scalar-relativistic ωB97M-V predicts that a neutral Be atom interacting with a neutral Cu atom in vacuum (collision treated classically, repulsive wall only, lowest state found, as a function of relative translational energy) (remark: not checked against measurements) has a diffusion cross section at 100 eV of 1.69 Å², a diffusion cross section at 300 eV of 0.916 Å², a diffusion cross section at 1000 eV of 0.385 Å² and a diffusion cross section at 3000 eV of 0.153 Å².
scalar-relativistic r2SCAN gives a neutral Fe atom interacting with a neutral Cs atom in vacuum (collision treated classically, repulsive wall only, lowest state found, as a function of relative translational energy) (remark: not checked against measurements) a diffusion cross section at 100 eV of 4.36 Å², a diffusion cross section at 300 eV of 2.76 Å², a diffusion cross section at 1000 eV of 1.52 Å² and a diffusion cross section at 3000 eV of 0.802 Å².
scalar-relativistic MP2 gives a neutral Ga atom interacting with a neutral Ta atom in vacuum (collision treated classically, repulsive wall only, lowest state found, as a function of relative translational energy) (remark: not checked against measurements; less sure, as one determinant describes the pair poorly) a diffusion cross section at 100 eV of 4.45 Å².
scalar-relativistic PBE0 gives a neutral Al atom interacting with a neutral Sr atom in vacuum (collision treated classically, repulsive wall only, lowest state found, as a function of relative translational energy) (remark: not checked against measurements) a diffusion cross section at 100 eV of 3.96 Å², a diffusion cross section at 300 eV of 2.15 Å², a diffusion cross section at 1000 eV of 1.03 Å² and a diffusion cross section at 3000 eV of 0.474 Å².
scalar-relativistic LDA predicts that a neutral Ne atom interacting with a neutral Te atom in vacuum (collision treated classically, repulsive wall only, lowest state found, as a function of relative translational energy) (remark: not checked against measurements) has a diffusion cross section at 100 eV of 3.40 Å², a diffusion cross section at 300 eV of 2.09 Å², a diffusion cross section at 1000 eV of 1.02 Å² and a diffusion cross section at 3000 eV of 0.481 Å².
scalar-relativistic r2SCAN predicts that a neutral Ni atom interacting with a neutral Se atom in vacuum (collision treated classically, repulsive wall only, lowest state found, as a function of relative translational energy) (remark: not checked against measurements) has a diffusion cross section at 100 eV of 3.57 Å², a diffusion cross section at 300 eV of 2.31 Å², a diffusion cross section at 1000 eV of 1.27 Å² and a diffusion cross section at 3000 eV of 0.646 Å².
scalar-relativistic ωB97M-V gives a neutral Sr atom interacting with a neutral Hf atom in vacuum (collision treated classically, repulsive wall only, lowest state found, as a function of relative translational energy) (remark: not checked against measurements) a diffusion cross section at 100 eV of 5.13 Å², a diffusion cross section at 300 eV of 3.24 Å², a diffusion cross section at 1000 eV of 1.81 Å² and a diffusion cross section at 3000 eV of 1.01 Å².
scalar-relativistic ωB97M-V predicts that a neutral Mg atom interacting with a neutral Hf atom in vacuum (collision treated classically, repulsive wall only, lowest state found, as a function of relative translational energy) (remark: not checked against measurements) has a diffusion cross section at 100 eV of 3.85 Å², a diffusion cross section at 300 eV of 2.21 Å², a diffusion cross section at 1000 eV of 1.13 Å² and a diffusion cross section at 3000 eV of 0.567 Å².
scalar-relativistic PBE0 gives a neutral I atom interacting with a neutral Au atom in vacuum (collision treated classically, repulsive wall only, lowest state found, as a function of relative translational energy) (remark: not checked against measurements) a diffusion cross section at 100 eV of 5.78 Å², a diffusion cross section at 300 eV of 3.88 Å², a diffusion cross section at 1000 eV of 2.28 Å² and a diffusion cross section at 3000 eV of 1.27 Å².
scalar-relativistic PBE0 predicts that an isolated pair of neutral Zn and Bi atoms (lowest electronic state found, classical scattering by the repulsive part of the potential, by centre-of-mass energy) (remark: not checked against measurements) has a diffusion cross section at 100 eV of 4.82 Å², a diffusion cross section at 300 eV of 3.14 Å², a diffusion cross section at 1000 eV of 1.78 Å² and a diffusion cross section at 3000 eV of 0.983 Å².
scalar-relativistic LDA predicts that a neutral Ge atom interacting with a neutral Cs atom in vacuum (collision treated classically, repulsive wall only, lowest state found, as a function of relative translational energy) (remark: not checked against measurements) has a diffusion cross section at 100 eV of 5.07 Å², a diffusion cross section at 300 eV of 3.09 Å², a diffusion cross section at 1000 eV of 1.71 Å² and a diffusion cross section at 3000 eV of 0.894 Å².
scalar-relativistic MP2 predicts that a neutral Cr atom interacting with a neutral Cs atom in vacuum (collision treated classically, repulsive wall only, lowest state found, as a function of relative translational energy) (remark: not checked against measurements; less sure, as one determinant describes the pair poorly) has a diffusion cross section at 100 eV of 4.64 Å², a diffusion cross section at 300 eV of 2.86 Å², a diffusion cross section at 1000 eV of 1.50 Å² and a diffusion cross section at 3000 eV of 0.785 Å².
scalar-relativistic MP2 predicts that a neutral N atom interacting with a neutral Ga atom in vacuum (collision treated classically, repulsive wall only, lowest state found, as a function of relative translational energy) (remark: not checked against measurements) has a diffusion cross section at 100 eV of 2.19 Å², a diffusion cross section at 300 eV of 1.23 Å², a diffusion cross section at 1000 eV of 0.590 Å² and a diffusion cross section at 3000 eV of 0.258 Å².
scalar-relativistic Hartree-Fock gives a neutral La atom interacting with a neutral Hg atom in vacuum (collision treated classically, repulsive wall only, lowest state found, as a function of relative translational energy) (remark: not checked against measurements) a diffusion cross section at 100 eV of 6.13 Å², a diffusion cross section at 300 eV of 3.97 Å², a diffusion cross section at 1000 eV of 2.34 Å² and a diffusion cross section at 3000 eV of 1.31 Å².
scalar-relativistic LDA gives a neutral Zn atom interacting with a neutral Hf atom in vacuum (collision treated classically, repulsive wall only, lowest state found, as a function of relative translational energy) (remark: not checked against measurements) a diffusion cross section at 100 eV of 4.29 Å², a diffusion cross section at 300 eV of 2.75 Å², a diffusion cross section at 1000 eV of 1.59 Å² and a diffusion cross section at 3000 eV of 0.895 Å².
scalar-relativistic PBE0 predicts that a neutral Cl atom interacting with a neutral Au atom in vacuum (collision treated classically, repulsive wall only, lowest state found, as a function of relative translational energy) (remark: not checked against measurements) has a diffusion cross section at 100 eV of 4.16 Å², a diffusion cross section at 300 eV of 2.64 Å², a diffusion cross section at 1000 eV of 1.46 Å² and a diffusion cross section at 3000 eV of 0.747 Å².